| Crystal | Case | Method | Remark | Result |
|---|---|---|---|---|
| gas-phase reaction B(OtBu)3 + H2S → B(OtBu)2(SH) + tBuOH | - | PBE0-D3(BJ) | not checked against measurements; the barrier from the reactants' complex may be much higher | enthalpy of activation, ΔH‡, at T = 298 K for a single step, with separated reactants as the zero of enthalpy 104.6 kJ/mol; entropy of activation at 298 K and 1 bar (elementary step, from separated reactants) -156 J/(mol K) |
| ferroelectric orthorhombic hafnium oxide | lutetium replacing hafnium (LuHf), net spin 2 μB at charge +1 and 1 μB at charge 0 | DD-r2SCAN | the same atoms are lower as another defect; such values missed their lab check | energy of the effective phonon mode at charge +1, 1D configuration coordinate for the +1/0 transition 25 meV; ΔE_rel at q = 0, initial geometry q = +1 1.33 eV; Huang–Rhys factor S for relaxation in charge state 0 from the geometry of charge state +1 41; energy of the effective phonon mode at charge 0, 1D configuration coordinate for the +1/0 transition 28 meV; emission linewidth at 0 K for electron capture by the +1 charge state 0.54 eV |
| copper (111) surface, bare before adsorption, with 1.5 × 10¹⁴ O atoms/cm² adsorbed | 0.66 nm² cell | r2SCAN+rVV10 | - | back-bond scission count per cell 0.0 |
| Si vacancy near the interface of SiO2 on the polar faces of 4H-SiC (model 4) | 3.8 Å into the 4H-SiC from interface 2, the C face, (000-1), of 4H-SiC against SiO2, at a site bonded to 4 C | hybrid DFT (HSE06) | one site in one model; the defect moves or rebonds away from this site; this method missed its lab check | ε(+1/0) − E_VBM, a-SiO2 4.52 eV; conduction band minimum of amorphous SiO2 minus the (+1/0) charge transition level 2.95 eV; (0/-1) charge transition level above the VBM of 4H-SiC 2.07 eV; (0/-1) level below EC of 4H-SiC 1.07 eV; ε(0/-1) − E_VBM, a-SiO2 4.59 eV; conduction band minimum of amorphous SiO2 minus the (0/-1) charge transition level 2.89 eV |
| amorphous phase of In-Ga-Zn-O with 2:1:2 cation stoichiometry | Zn atom (neighbours O at 1.93, 2.03, 2.05 and 2.14 Å; H at 1.79 Å; nearest metal Zn at 2.88 Å; 1.79 Å from the defect) at interstitial H (charge -1; as H on metal; nearest metals Zn at 1.8 Å, In at 1.8 Å, Zn at 3.0 Å, Ga at 3.0 Å and In at 3.0 Å) | LAK ΔSCF on r2SCAN geometries | not checked against measurements; a learned potential made the glass; usually not the lowest form at this charge; includes a lasting rearrangement of the glass; without the cell's charged background, about 0.2 eV higher per unit of positive charge | XPS chemical shift ΔEb of the Zn 2p level relative to its mean in the defect-free film -0.12 eV |
| gas-phase reaction AlMe2(SMe) → AlMe2 + SMe | - | PBE0-D3(BJ) | not checked against measurements | bond dissociation enthalpy (BDE) at 298 K 369.6 kJ/mol; ΔrS(298 K, 1 bar) 144 J/(mol K) |
| wurtzite AlN with Mg on 16.7% of the cation sites and Si on 16.7% of the cation sites | (0001) film at +3% biaxial strain, one quasi-random Al32Mg8Si8N48 cell | DFT (PBEsol) | not checked against measurements | static dielectric tensor component ε11 = ε22 at constant strain (3 ∥ c) 9.37; static dielectric tensor component ε33 at fixed strain 10.79 |
| gas-phase reaction Co(CO)2(NO)(NCMe) → Co(CO)2(NO) + MeCN | NCMe: acetonitrile | a collision-limit estimate on ωB97M-V//PBE0-D3(BJ) | not checked against measurements; spin-contaminated | upper-bound log10 k(p→∞) at 200 °C, with k in s⁻¹ 8.5; upper-bound log10 k(p→∞) at 300 °C, with k in s⁻¹ 10.2; upper-bound log10 k(p→∞) at 400 °C, with k in s⁻¹ 11.3 |
| Mo(110) with half a monolayer of O adsorbed at three-fold hollows in a (2×1) pattern | surface Mo atom (bonded to O and 10 Mo, and to C of the adsorbate; 1.1 Å below the adsorbate-free surface's top heavy atom) beside intact adsorbed MeCHO, coverage 0.89 per nm² | r2SCAN ΔSCF on r2SCAN+rVV10 geometries | - | BE(Mo 3d5/2) relative to the Fermi edge with single-line experimental calibration 228.16 eV; Mo 3d5/2 binding energy shift relative to the substrate peak 0.26 eV; initial-state term of ΔEB(Mo 3d5/2) relative to the substrate line 0.38 eV; Mo 3d5/2 core-level shift from the substrate line (final-state part only) -0.12 eV |
| gas-phase reaction e + SnH2(OH2) → H2O⁺ + SnH2 + 2e | - | B2GP-PLYP-D3(BJ)//ωB97X-D3(BJ) | not checked against measurements | thermodynamic threshold (T = 0 K) 12.94 eV |
| hydroxylated monoclinic ZrO2(-111) with 4.5×10¹⁴ cm⁻² bridging OH groups | reaction O-HfCl3* + H2O → O-HfCl2(OH)* + HCl (co-reactant's ligand exchange; following O-H* + HfCl4 → O-HfCl3* + HCl; the grafted Hf is bonded to two O and one OH of the surface), 1.33 nm² cell | r2SCAN+rVV10 | - | formed Hf-O bond length in the final state (FS) 1.93 Å |
| a-Ga-Zn-O (cation ratio Ga:Zn = 5:1) | O atom (bonded to 3 Ga; to 2 Ga and 1 Zn without the defect; 3.54 Å from the defect) at interstitial H (charge +1; as a hydroxyl; nearest metals Ga at 2.3 Å, Ga at 2.4 Å, Ga at 2.5 Å, Ga at 2.5 Å and Ga at 3.1 Å) | LAK on r2SCAN geometries | such values missed their lab check; a learned potential made the glass | NQCC C_Q for ¹⁷O 4.43 MHz |
| InCl3 adsorbed on hydroxylated wurtzite ZnO(10-10), with 3.0 terminal OH, 3.0 bridging OH and 3.0 H2O per nm² | coverage 0.75 per nm², intact | ωB97M-V//r2SCAN+rVV10 | not checked against measurements; counts from the monomer, though the vapour can be largely dimers; a bond of the surface opens | adsorption energy, defined as E(adsorbate/surface) − E(surface) − E(free adsorbate) -2.38 eV |
| hydroxylated α-Al2O3(0001), with 15.3 bridging OH per nm² | reaction O-H* + HfI4 → O-HfI3* + HI (first ligand exchange), 1.37 nm² cell | RPBE//r2SCAN+rVV10 | not checked against measurements; a more strongly bound state lies off this path | adsorption energy prior to reaction, negative for binding -0.12 eV |
| monolayer WSe2 with an adsorbed Fe_3 cluster | lowest form found, unreacted with the surface | r2SCAN+rVV10 | this method missed its lab check; rests on an intact structure that is metastable against reacting with the surface | single-atom removal energy, referenced to an isolated adatom on the surface 1.54 eV |
| a-In-Zn-O (cation ratio In:Zn = 1:2) | Zn atom (bonded to 5 O; to 4 O without the defect; 2.59 Å from the defect) at interstitial H (charge -1; as a hydroxyl; nearest metals Zn at 2.3 Å, Zn at 2.6 Å, Zn at 2.6 Å, Zn at 2.6 Å and Zn at 2.7 Å) | LAK on r2SCAN geometries | such values missed their lab check; a learned potential made the glass; it may ionize in a larger cell; metals trap two of the electrons, and in HSE06 such forms are almost never as stable as charge +1 | ⁶⁷Zn NMR quadrupolar coupling parameter C_Q -21.2 MHz |